r²SCAN+rVV10 run on α-cristobalite SiO2(101) with an F coverage of 4.9 nm⁻², ligand transfer F* + SiF2Cl2 → Cl* + SiF3Cl, which hands Cl to a top Si atom (originally bonded to 3 O and 1 F), in-plane supercell area: 1.63 nm2 finished: interatomic Cl-Si distance in the activated complex (bond made by the reaction) = 2.29 Å, interatomic Si-F distance in the activated complex (bond made by the reaction) = 1.80 Å, silicon-chlorine distance in the transition-state geometry, for the bond that breaks = 2.32 Å, fluorine-silicon distance in the transition-state geometry, for the bond that breaks = 1.86 Å, lower bound on the magnitude of the transition-state imaginary frequency = 137 cm⁻¹